Calculated properties

amorphous Hf57Ba43 oxide by r²SCAN+rVV10 (remark: a learned potential made the glass; this method failed its lab check; its conductivities tend to be low) -> AF thermal conductivity at 300 K 0.568 W m-1 K-1, thermal diffusivity coefficient at 300 K 0.281 mm²/s
a-Ti0.4Al0.33Hf0.27O1.835 by r²SCAN+rVV10 (remark: a learned potential made the glass; this method failed its lab check; its conductivities tend to be low) -> AF thermal conductivity at 300 K 1.02 W m-1 K-1, thermal diffusivity coefficient at 300 K 0.401 mm²/s
amorphous Si66Y23P11 oxide by r²SCAN+rVV10 (remark: a learned potential made the glass; this method failed its lab check; its conductivities tend to be low) -> AF thermal conductivity at 300 K 0.720 W m-1 K-1, thermal diffusivity coefficient at 300 K 0.393 mm²/s
a-Ge0.29Te0.07S0.64 by r²SCAN+rVV10 (remark: a learned potential made the glass; this method failed its lab check; its conductivities tend to be low) -> AF thermal conductivity at 300 K 0.190 W m-1 K-1, thermal diffusivity coefficient at 300 K 0.149 mm²/s
a-Si-H (49 at.% H, balance Si, 1.983 g/cm3) by r²SCAN+rVV10 (remark: a learned potential made the glass; this method failed its lab check; its conductivities tend to be low) -> AF thermal conductivity at 300 K 0.547 W m-1 K-1, thermal diffusivity coefficient at 300 K 0.288 mm²/s
amorphous Ge29Te71 by r²SCAN+rVV10 (remark: a learned potential made the glass; this method failed its lab check; its conductivities tend to be low) -> AF thermal conductivity at 300 K 0.131 W m-1 K-1, thermal diffusivity coefficient at 300 K 0.112 mm²/s
amorphous Nb35Ti35Zr30 oxide by r²SCAN+rVV10 (remark: a learned potential made the glass; this method failed its lab check; its conductivities tend to be low) -> AF thermal conductivity at 300 K 0.954 W m-1 K-1, thermal diffusivity coefficient at 300 K 0.397 mm²/s
a-Ta0.74Ti0.26O2.37 by r²SCAN+rVV10 (remark: a learned potential made the glass; this method failed its lab check; its conductivities tend to be low) -> AF thermal conductivity at 300 K 0.755 W m-1 K-1, thermal diffusivity coefficient at 300 K 0.328 mm²/s
a-Hf0.53Ta0.25Si0.22O2.125 by r²SCAN+rVV10 (remark: a learned potential made the glass; this method failed its lab check; its conductivities tend to be low) -> AF thermal conductivity at 300 K 0.655 W m-1 K-1, thermal diffusivity coefficient at 300 K 0.290 mm²/s
a-Al0.62Si0.38O1.69 by r²SCAN+rVV10 (remark: a learned potential made the glass; this method failed its lab check; its conductivities tend to be low) -> AF thermal conductivity at 300 K 1.11 W m-1 K-1, thermal diffusivity coefficient at 300 K 0.530 mm²/s
a-Al0.59Ti0.29Hf0.12O1.705 by r²SCAN+rVV10 (remark: a learned potential made the glass; this method failed its lab check; its conductivities tend to be low) -> AF thermal conductivity at 300 K 1.21 W m-1 K-1, thermal diffusivity coefficient at 300 K 0.475 mm²/s
amorphous silicon lanthanum oxynitride (La/(Si+La) = 0.19, N/(N+O) = 0.16) by r²SCAN+rVV10 (remark: a learned potential made the glass; this method failed its lab check; its conductivities tend to be low) -> AF thermal conductivity at 300 K 0.762 W m-1 K-1, thermal diffusivity coefficient at 300 K 0.415 mm²/s